the aqueous species MoOF(OH)3⁻ (square pyramidal, doublet) was studied in B3LYP-D4/C-PCM with 12 explicit outer waters, where its av. Mo–F bond distance equals 1.987 Å, its average Mo–O(oxo) bond length equals 1.691 Å, its average Mo–OH bond length equals 1.968 Å, its number of H-bonds donated to outer-shell waters equals 3 and its no. of H-bonds accepted from outer H₂O equals 6.
Within B3LYP-D4/C-PCM with 12 explicit outer waters, MoOF3(OH)2²⁻ (aq) (geometry: octahedral, multiplicity: 2) is found to have an av. Mo–F bond distance of 2.059 Å, an average Mo–O(oxo) bond length of 1.709 Å, an average Mo–OH bond length of 1.964 Å, a number of H-bonds donated to outer-shell waters of 2 and a no. of H-bonds accepted from outer H₂O of 8.
Within B3LYP-D4/C-PCM with 12 explicit outer waters, aqueous [MoOF4(OH)]²⁻ (octahedral, doublet) is found to have an av. Mo–F bond distance of 2.017 Å, an average Mo–O(oxo) bond length of 1.699 Å, an average Mo–OH bond length of 1.966 Å, a number of H-bonds donated to outer-shell waters of 1 and a no. of H-bonds accepted from outer H₂O of 9.